Computed values

r²SCAN predicts that Zr8C4ON3 (space group R-3m) (remark: metallic, and in good metals electrons carry most of the heat) has a bulk over shear modulus of 1.43, a longitudinal sound speed of 8.19 km/s, a transverse sound speed of 4.93 km/s, a mean sound speed of 5.45 km/s, a Debye temperature of 698 K and a minimum lattice thermal conductivity of 1.9 W/(m K).
r²SCAN gives Zn2SnS4 (space group P-42m) a bulk over shear modulus of 1.76, a longitudinal sound speed of 4.65 km/s, a transverse sound speed of 2.65 km/s, a mean sound speed of 2.94 km/s, a Debye temperature of 311 K and a minimum lattice thermal conductivity of 0.70 W/(m K).
r²SCAN predicts that LaRh2Ge (space group Cmcm) (remark: metallic, and in good metals electrons carry most of the heat) has a bulk over shear modulus of 3.21, a longitudinal sound speed of 4.62 km/s, a transverse sound speed of 2.17 km/s, a mean sound speed of 2.44 km/s, a Debye temperature of 269 K and a minimum lattice thermal conductivity of 0.69 W/(m K).
r²SCAN predicts that Sc8CO3N4 (space group R-3m) (remark: metallic, and in good metals electrons carry most of the heat) has a bulk over shear modulus of 1.31, a longitudinal sound speed of 9.62 km/s, a transverse sound speed of 5.92 km/s, a mean sound speed of 6.53 km/s, a Debye temperature of 864 K and a minimum lattice thermal conductivity of 2.4 W/(m K).